{"formula": "Hf2CoIr", "sg": "P4/mmm", "xc": "r2SCAN+SOC", "m_L(Ir) with spins along the c direction [μ_B]": 0.013, "orbital moment per Ir atom (M ∥ a) [μ_B]": 0.007}
{"formula": "bilayer with HfS₂ on top of Bi₂Te₂S", "xc": "HSE06 with a spin-orbit shift", "computed bandgap of the bottom layer [eV]": 0.576, "computed bandgap of the top layer [eV]": 2.007}